Simulation summary

Formula, Symmetry, System, Theory, Remark, Result
Na3Sc3Zr2O6N2, "R-3m, No. 166", -, r2SCAN+rVV10, -, polarised reflectance contrast ΔR at 633 nm 21 points
Ni2FeF6, "P42/mnm, No. 136", temperature: 300, Boltzmann equation in r2SCAN+U, without scattering by spins, "average lattice thermal conductivity at 300 K (r2SCAN+U) 11.4 W m⁻¹ K⁻¹; lattice thermal conductivity along the least conductive direction at 300 K (BTE, r2SCAN+U) 10.11 W m⁻¹ K⁻¹; κ_lat anisotropy ratio (max/min) at 300 K from BTE calculations using r2SCAN with a Hubbard U correction 1.38"
InBi3, "R-3m, No. 166", -, r2SCAN+rVV10, -, net magnetic moment μ 0.00 μB per atom
LiAl2TaN4, "Pmn21, No. 31", -, "r2SCAN, at 0 K, by one route", -, spontaneous polarisation 123.0 μC/cm²